At the r2SCAN+rVV10 level, H2 adsorbed on methylated amorphous SiO2 (a model of SiOCH), with 2.8 Si-CH3 and 1.4 OH per nm², carrying the product of O-H* + Ru(C6H6)(chd) → O-Ru(C6H6)(chd·H)* (1.45 nm² cell) (remark: one patch of a glass that a learned potential made; the slab may have a lower form) shows a change in the cell's dipole moment on adsorption (positive if its positive end points outward) of -0.01 e Å, a zero-point vibrational energy correction to E_ads of 0.05 eV and an entropy of adsorption in the harmonic approximation at 250 °C and 1 bar of -74 J/(mol K).
At the optB88-vdW//rev-vdW-DF2 level, the CH3CH(CH3)O/C54-TiSi2(131) adlayer (Si/Ti-terminated substrate, axes a < b < c) (1.11 nm² cell) (remark: not checked against measurements; the surface itself rearranges; at best metastable in rev-vdW-DF2; a forced packing, past saturation; may be far too high, as forms that rebuild the surface were set aside) shows a ΔE_f per adsorbate at θ = 7.2 nm⁻² (ref. CH4(g), H2O(g), H2(g)) of 1.89 eV.